Computed values

* orthorhombic GdCu3Al2 in Cmmm: r2SCAN ΔE_f -0.4 eV/atom